DFT results

- CaLaRu4Be4 (P4/mmm): r²SCAN+rVV10 main component V_zz of the lanthanum EFG tensor -8.98 10²¹ V/m², EFG asymmetry parameter η at La 0.00, highest ¹³⁹La NQR frequency 9.59 MHz, ¹³⁹La QCC 44.75 MHz
- LaOs2Ge2 (I4/mmm): r²SCAN+rVV10 main component V_zz of the lanthanum EFG tensor -19.81 10²¹ V/m², EFG asymmetry parameter η at La 0.00, highest ¹³⁹La NQR frequency 21.14 MHz
- LaTeF (P6_3/mmc), element: La: r²SCAN+rVV10 main component V_zz of the lanthanum EFG tensor 10.35 10²¹ V/m², EFG asymmetry parameter η at La 0.00, ¹³⁹La QCC 51.57 MHz, highest ¹³⁹La NQR frequency 11.05 MHz